DFT results

According to r2SCAN+rVV10//rev-vdW-DF2, the reaction cyclo[CH(SiCl2)CHCHCHCH]* → (Cp)* + SiCl2* on Si-terminated TaSi2(10-12) (remark: not checked against measurements) has a ΔE_rxn (species adsorbed separately) of 0.47 eV.